Calculated properties

Task: estimate the B3LYP-D4/C-PCM with 12 explicit outer waters result for [Co(C₆H₄O₂)₂]²⁻ dissolved in water (tetrahedral, quartet, ligand bound by 4 phenolic O; ligand, in any protonation state: catecholate).
Answer: mean bond length from Co to the ligand's phenolic O 1.986 Å, number of hydrogen bonds donated to the outer waters 0.00 and number of hydrogen bonds accepted from the outer waters 8